Computed values

According to r²SCAN, the (10-15) twin boundary of TaN with the WC structure has a nearest-neighbour N–N spacing (minimum) of 2.48 Å, a smallest distance between an nitrogen atom and any tantalum atom of 2.08 Å and a nearest-neighbour Ta–Ta spacing (minimum) of 2.76 Å.
At the rev-vdW-DF2 level, β-Si3N4 (P63/m) (remark: has imaginary modes) shows a shortest N-N interatomic distance of 2.789 Å, a closest N-Si contact of 1.738 Å and a shortest Si-Si interatomic distance of 2.920 Å.
At the r²SCAN level, the Σ13 (431)[-111] symmetric tilt grain boundary in rock-salt TiN shows a nearest-neighbour N–N spacing (minimum) of 2.56 Å, a smallest distance between an nitrogen atom and any titanium atom of 1.92 Å and a nearest-neighbour Ti–Ti spacing (minimum) of 2.61 Å.
According to r²SCAN, the Σ3 (22-1)/(001)[1-10] asymmetric tilt grain boundary in rock-salt ZrN (remark: a lower structure may exist) has a nearest-neighbour N–N spacing (minimum) of 2.79 Å, a smallest distance between an nitrogen atom and any zirconium atom of 2.15 Å and a nearest-neighbour Zr–Zr spacing (minimum) of 3.05 Å.